the gas-phase reaction Se(iPr)2 → Se(iPr) + iPr was studied in a collision-limit estimate on ωB97M-V//PBE0-D3(BJ) (remark: not checked against measurements), where its log10 of an upper bound on the high-pressure rate constant in s⁻¹ (200 °C) equals -8.0, its log10 of an upper bound on the high-pressure rate constant in s⁻¹ (300 °C) equals -3.0 and its log10 of an upper bound on the high-pressure rate constant in s⁻¹ (400 °C) equals 0.5.